Compound, System, Functional, Remark, Result
gas-phase proton-transfer reaction SiH2Cl2 + H2 → SiH3Cl + HCl, -, ωB97M-V//ωB97X-D3(BJ), this method missed its lab check on activation energies, 298 K activation enthalpy for the singlet channel measured from the separated-reactant asymptote 218.5 kJ/mol
α-cristobalite SiO2(101) with 4.9 single silanols per nm², "band of the rock of CH3 bonded to N (mixed with the antisymmetric deformation of CH3 bonded to N; the highest in wavenumber of 3 such; 3 modes per cell) at the reacting site after the step La-O-H* + Hf(NMe2)4 → La-O-Hf(NMe2)3* + HNMe2 (earlier: LaCp3 binds at O-H and loses Cp as CpH, then H2O replaces the grafted group's Cp with OH, releasing CpH (twice)), 1.6 nm² cell", PBEsol, "such values missed their lab check in r2SCAN+rVV10; another conformer than in r2SCAN+rVV10; other bonds also changed, which the equation doesn't show; the product may have lower forms", intensity-weighted band center in the harmonic approximation 1227 cm-1
unmodified silver (111), "ordered monolayer of the sulfonic acid C6H6O3S (R-SO3H → RSO3* + ½ H2, R = phenyl), 3.47 molecules per square nanometre, with 1 in the computational cell", rev-vdW-DF2, this kind of calculation missed its lab check, "height of the monolayer's topmost atom above that of the uncoated surface, excluding hydrogen atoms 7.2 Å"
"AlN:Mg,Zr (16.7 and 16.7 cat%, respectively), layered hexagonal structure with the layers fixed flat", "Al32Mg8Zr8N48 SQS supercell, one configuration, coherent with wurtzite (0001) at -3% biaxial strain", r2SCAN, not checked against measurements, ΔE relative to the wurtzite film 478.4 meV per formula unit